Computed values

| formula | space group | system | functional | result |
|---|---|---|---|---|
| Y2RhGa3 | P63/mmc | - | vdW-DF-C09 | density of states within about 0.4 eV of the Fermi level 0.633 states/eV per atom |
| tetragonal CuNi8 | I4/mmm, tetragonal | neutral V_Ni (next to 1 Cu and 11 Ni), 27-atom host supercell | GGA-PBEsol | density of states within about 0.4 eV of the Fermi level 1.514 states/eV per atom; spin polarisation near the Fermi level -60.17 %; net spin moment of the cell 13.32 μB; largest spin moment on one atom 0.645 μB |
| NbSi7C8 | P-4m2 | Ge substituting for Si (site 3 of 3), 1 in 14 | N12 | density of states within about 0.4 eV of the Fermi level 0.262 states/eV per atom |
| tetragonal GaCo2Sc3 | P4/mmm, tetragonal | neutral Sc_Ga, 24-atom host supercell | r²SCAN | density of states within about 0.4 eV of the Fermi level 0.534 states/eV per atom; spin polarisation near the Fermi level 33.99 %; largest spin moment on one atom 1.311 μB |
| Cu3SbSe4 | I-42m | V substituting for Sb, 1 in 4 | TM | density of states within about 0.4 eV of the Fermi level 0.387 states/eV per atom |
| Nb3Co4Ag | C2/m | - | HSE06 | density of states within about 0.4 eV of the Fermi level 0.447 states/eV per atom; spin polarisation near the Fermi level 24.72 %; largest spin moment on one atom 1.658 μB |
| rhombohedral MoZr2Ti2C5 | R3m, rhombohedral | Hf_Zr (site 1 of 2), 1/8 substitution | GGA-PBEsol | density of states within about 0.4 eV of the Fermi level 0.270 states/eV per atom |
| orthorhombic AlCuZn2Ca2 | Cmcm, orthorhombic | - | GGA-PBEsol | density of states within about 0.4 eV of the Fermi level 0.470 states/eV per atom; shear modulus (Hill average) 36.86 GPa; Young's modulus (Hill average) 91.98 GPa; highest zone-centre vibration of the computed cell 267.9 cm⁻¹; Poisson's ratio (Hill average) 0.248; longitudinal speed of sound in a polycrystal 4.973 km/s |
| hexagonal BiCuSr | P-6m2, hexagonal | Sb_Bi, 1/8 substitution | SG4 | density of states within about 0.4 eV of the Fermi level 0.289 states/eV per atom |
| monoclinic Ta3CrTi2C6 | C2/m, monoclinic | neutral V_Ta (site 1 of 2), 24-atom host supercell | optPBE-vdW | density of states within about 0.4 eV of the Fermi level 0.360 states/eV per atom; spin polarisation near the Fermi level 15.40 %; net spin moment of the cell 1.813 μB; largest spin moment on one atom 1.118 μB |
| orthorhombic ordered LaIr2Ge1.5Si0.5 | C222, orthorhombic | Zn_Ge (4-fold site), 1/9 substitution | SG4 | density of states within about 0.4 eV of the Fermi level 0.546 states/eV per atom |
| orthorhombic Pb3SnRh2 | Fmm2, orthorhombic | - | rev-vdW-DF2 | density of states within about 0.4 eV of the Fermi level 0.542 states/eV per atom |
| Mg2Ni3As | R-3m | neutral Ni vacancy, 24-atom cell | GGA-PBEsol | density of states within about 0.4 eV of the Fermi level 0.504 states/eV per atom |
| tetragonal Ga4Au3RhCa2 | P-4m2, tetragonal | - | GGA-PBEsol | density of states within about 0.4 eV of the Fermi level 0.417 states/eV per atom |
| tetragonal Cu2LaGeSi | I4mm, tetragonal | In_Si, 1/5 substitution | HISS | density of states within about 0.4 eV of the Fermi level 0.247 states/eV per atom |
| tetragonal Pt3IrBa2Ge4 | P-4m2, tetragonal | Sr_Ba, 1/8 substitution | GGA-PBEsol | density of states within about 0.4 eV of the Fermi level 0.542 states/eV per atom |